niobium oxyphosphate (NbPO5) (space group P4/nmm) / GGA-PBE / calculated widest gap in the density of states around EF: 3.270 eV / calculated HOMO-LUMO gap: 3.270 eV